[HISS] Mg2V2O7 [C2/m] (remark: doubtful): electron band mass = 2.04 m0